Calculated properties

- α-Al2O3 (R-3c), Ca on Al's site next to N on O's site, in its lowest form at each charge: DD-r2SCAN (remark: the supercell may bias an open shell's anisotropy; not checked against measurements) formation energy shift per percent of tensile biaxial (001) strain, q = -1, at E_F = E_V -567 meV/%, strain sensitivity of the defect formation energy under [100] uniaxial tensile stress, signed minimum over orientations (q = -1, Fermi level at VBM) -202 meV/%, max. dE_f/dε over orientations (uniaxial stress ∥ [100], tensile ε > 0, q = -1, E_F = E_VBM) -199 meV/%
- monoclinic HfO2 (P21/c), In on Hf's site next to interstitial Cu, in its lowest form at each charge: hybrid DFT (HSE06) (remark: the supercell may bias an open shell's anisotropy; not checked against measurements) formation energy shift per percent of tensile biaxial (001) strain, q = +1, at E_F = E_V -154 meV/%, slope of defect formation energy vs. tensile strain, uniaxial stress along [100], charge +1, Fermi level at the valence band edge -70 meV/%